Computed values

At the HSE06 level, Sr₂UN₃Br (space group P4/nmm, tetragonal) shows a calculated least direct gap of 2.40 eV. According to r²SCAN, of the electrons alone, at long wavelengths, beta-BaCu₄S₃ has a refractive index of 3.030 and a birefringence of 0.445. According to r2SCAN, ZrTi₄Tc₃ (space group P4/mmm, tetragonal) has a formation energy of -0.41 eV per atom. At the r2SCAN level, Mg₂RhPt (space group Fm-3m, cubic) shows a phonon-limited resistivity at 300 K of 3.6 μΩ cm. According to r²SCAN+rVV10, RbEuCl3 (space group Pm-3m) has a density of 3.32 g/cm³, an energy above competing phases of 95 meV/atom and a cohesive energy of 3.97 eV/atom. At the r²SCAN+rVV10 level, AgBi₂ (space group I4/mcm, tetragonal) shows a magnetic moment of 0.00 μB per atom. At the r²SCAN+rVV10 level, SrB₂O₄ (space group R-3, rhombohedral) shows a magnetic moment of 0.00 μB per atom. At the HSE06 level, RbSb₄O₆Cl (space group P6/mmm, hexagonal) shows a calculated band gap of 3.84 eV. At the r2SCAN level, LiRhPdGe (space group Pnma, orthorhombic) shows a spin polarisation of the current, negative for the minority spin of 0.0 %, a lowest plasma frequency of any direction of 4.60 eV, a highest plasma frequency of any direction of 5.80 eV, a resistivity times mean free path of 13.9 10⁻¹⁶ Ω m², a resistivity times mean free path, along the best axis of 9.3 10⁻¹⁶ Ω m² and a resistivity times mean free path, along the worst axis of 18.5 10⁻¹⁶ Ω m². At the r²SCAN+rVV10 level, In₂SiS₄ (space group P2, monoclinic) shows a density of 3.56 g/cm³ and a cohesive energy of 3.84 eV/atom. At the r²SCAN+rVV10 level, Ta2CS2 (space group P63/mmc) shows a volume of 16.5 Å³ per atom. According to a calculation of effective masses (r²SCAN on HSE06+D3's structure, without spin-orbit coupling), WMoTe4 (space group P-6m2) has a mean hole mass of 0.76 mₑ, a density-of-states mass of the electrons of 1.69 mₑ, an electron mass in the lightest direction of 0.50 mₑ, an electron mass in the heaviest direction of 0.54 mₑ, an electrons' distance to the next band at their edge of 0.68 eV and a density-of-states mass of the holes of 1.32 mₑ. At the r²SCAN+rVV10 level, NaGeBrF₂ (space group P2₁/m, monoclinic) shows a Fröhlich coupling α of the electrons of 4.96, a binding of the electrons' large polaron of 153.2 meV, a Fröhlich coupling α of the holes of 5.48, a binding of the holes' large polaron of 169.4 meV, a mean energy of the longitudinal polar phonons of 28 meV and a static permittivity behind the polarons of 10.2. At the r2SCAN level, Li₃PdHF₂ (space group P3m1, trigonal) shows a magnetic moment of 0.00 μB per atom. At the PBEsol level, Nb2BAs (space group P63/mmc) shows a logarithmic mean energy of the phonons that couple of 28.9 meV, a product of λ and the phonons' mean square energy of 502 meV² and a thermodynamic critical field at 0 K of 0 mT. At the r2SCAN level, NbO(AsO4) (space group P4/n) shows a volume of 12.6 Å³ per atom.